Calculated properties

r²SCAN ΔSCF on r²SCAN+rVV10 geometries run on clean NiSi(010) surface (indexed in Pnma with b as the shortest axis), surface Ni atom (bonded to H and 5 Si, and to Si of the adsorbate; 0.2 Å above the adsorbate-free surface's top heavy atom) beside intact adsorbed SiH3(NiPr2), surface coverage 0.89 nm⁻² (remark: its lab check passed, but had no case like this; the thin slab distorts; the surface is metastable, as it has a lower form) finished: Ni 2p3/2 CLS relative to the substrate component = -0.49 eV, Ni 2p3/2 XPS shift due to initial-state effects, measured from the substrate's own peak = -0.29 eV, ΔBE_final(Ni 2p3/2) vs. substrate peak = -0.20 eV